Calculated properties

Formula; Space group; Case; Method; Remark; Result
Zn3InAlSe6; R3; neutral vacancy on the Zn sublattice, 33-atom supercell, elemental reference states; DFT-LDA; -; formation energy E_f 2.3 eV
MgSc5Pt4(101) slab; P4/mmm; t_film = 9.8 Å; r2SCAN+SOC; -; density of electronic states g(E) within roughly 0.2 eV on either side of the Fermi level 0.741 states/eV per atom
LiH2SeI; Pmma; neutral Li self-interstitial, 40-atom supercell; DD-RSH-CAM; -; "calculated width of the largest electronic gap close to E_F 2.599 eV; calculated gap between the highest occupied and lowest unoccupied levels 2.470 eV; net spin magnetic moment per cell 1 μ_B; maximum site-projected spin moment 0.268 μ_B"
Ni3Si; Pm-3m; Ti replacing Si, site fraction 1/8; DFT (PBEsol); -; substitution energy E_sub 0.3 eV
PdAu2Zn6; C2/m; (100) surface, 16.7 Å film; r2SCAN+SOC; -; work function Φ 4.3 eV
CoCu(11-20) slab; R-3m; t_film = 3.7 Å; r2SCAN meta-GGA; -; "density of electronic states g(E) within roughly 0.2 eV on either side of the Fermi level 0.508 states/eV per atom; maximum site-projected spin moment 2.072 μ_B"
Ta2Mo3S10; -; neutral vacancy on the S sublattice (site 1 of 5) in a sheet, 30-atom supercell; HISS+SOC; doubtful: this k-mesh is coarse for a metal; work function Φ 6.0 eV
Y3Pd2Al(110) slab; P4/mmm; t_film = 7.3 Å; MS-B86bl; doubtful: it includes the strain energy of another functional's geometry; surface energy σ 1.1 J m-2